First-principles data

* ScGaSi2O7 [C2, monoclinic], at a pressure of 5 GPa: PET-OMAD-S (machine-learned potential) volume 10.6 Å³/atom
* antimony telluride, free-standing 2D crystal, strained +1.5% along both in-plane axes: PBEsol+D3(BJ) calculated smallest direct gap 0.800 eV